Computed values

With rev-vdW-DF2, we obtain for HI adsorbed on F-precovered Mo(110) with 10.7 F atoms per nm² (surface cell area 1.12 nm²) (remark: an adsorbed state may be short-lived; the layer has a lower arrangement that the search missed) a minimum bond length from adsorbed-species iodine to surface molybdenum of 2.98 angstrom and an I–H bond distance in the adsorbate of 1.64 angstrom.